Simulation summary

At the optB88-vdW level, NiAg2Cu4 (I4mm) (-1.5% biaxial strain in the (001) plane) shows an electronic density of states near the Fermi level (within about 0.2 eV) of 0.357 states/eV per atom. At the DFT-r2SCAN level, Mn2HgTe3 (I-4m2, no. 119) (remark: not the ground state) shows a maximum local spin moment of 4.411 μB. At the PET-OMAD-S (machine-learned potential) level, Zn4SSeTe2 (R3m, no. 160) shows a bulk modulus of 56 GPa. According to MACE-MPA-0 (machine-learned potential), h-BN-type magnesium oxide has a ΔE relative to the B1 phase of 42.71 meV atom⁻¹. At the DFT-PBE level, Cs2LiMnC6N6 (Fm-3m, no. 225) (uniaxial strain ε = -1% along [110]) (remark: doubtful) shows an electronic density of states near the Fermi level (within about 0.4 eV) of 0.233 states/eV per atom and a spin polarization near the Fermi level of -100 %. At the PET-OMat-S (machine-learned potential) level, ScAlP2 (R3m, no. 160) shows a formation energy of -0.7 eV atom⁻¹. According to DFT-PBEsol, HfNbTi2O8 (C2/m, no. 12) has a magnetic moment per atom of 0.1 μB/atom. At the DFT-r2SCAN level, alpha-calcium digermanide shows a Debye temperature ΘD from the average sound velocity of 344.2 K.